We ran RPBE//r2SCAN+rVV10 on a neutral S atom on Si's site in clean Si(111) 2×2 surface with Si adatoms (in-plane supercell area 1.54 nm²) (remark: r2SCAN+rVV10 missed its lab check; includes a rearrangement of the surface; the dopant has lost some of that site's bonds) and found that its E_seg from the 6th atomic layer to the adatom site, negative = favorable is -1.75 eV.